With r2SCAN, we obtain for an excess electron self-trapped as a small polaron in As$_{2}$BaO$_{8}$Zn$_{2}$ (space group P2$_{1}$/c) a self-trapping energy of 0.52 eV, an energy level below the conduction band minimum of 3.06 eV and a lattice distortion energy of 2.54 eV.
Calculations on Al on Be's site in CdBeS2 (space group Pna21) with HSE06 (remark: further charges may be stable) yield a (1+/1−) defect level above the top of the valence band of 3.52 eV and a (1+/1−) defect level below the bottom of the conduction band of 0.07 eV.